| Formula | Symmetry | Functional | Result |
|---|---|---|---|
| LaYMg$_2$ intermetallic | P4/mmm, No. 123 | DFT-r2SCAN | unscreened plasma energy of free electrons 2.75 eV; least unscreened plasma energy over polarisations 2.66 eV; lowest plasmon 11.00 eV; plasmonic quality −ε1/ε2 at 633 nm 0.41; sunlight absorbed by an opaque piece 40 %; daylight through a 10 nm film 29 % |
| SrLaAgTe$_3$ (strontium lanthanum silver telluride) | P2$_1$/m, No. 11 | r2SCAN+rVV10 | field gradient Vzz (Ag) 2.13 ×10²¹ V/m²; field gradient's asymmetry (Ag) 0.24; field gradient Vzz (Sr) -2.12 ×10²¹ V/m²; field gradient's asymmetry (Sr) 0.42; quadrupole coupling size (Sr) 15.6 MHz; highest NQR line (Sr) 2.56 MHz |